DFT results

At the SevenNet-l3i5 (machine-learned potential) level, LiBrF [I4/mmm] (remark: doubtful: it relaxed to a cell whose proportions differ from the given one's by over 8%) shows an energy of formation of -1.76 eV per atom.

At the RPBE level, HfNbCN [C2] (remark: doubtful: it includes the strain energy of another functional's geometry) shows an energy of formation of -1.14 eV per atom.